First-principles data

Crystal & Symmetry & System & Theory & Enthalpy relative to the P$\bar{6}$m2 phase [meV atom⁻¹] \\
\hline
LiInO$_2$ & P6$_3$/mmc & at 4 GPa & MACE-MPA-0 (machine-learned potential) & 72.59 \\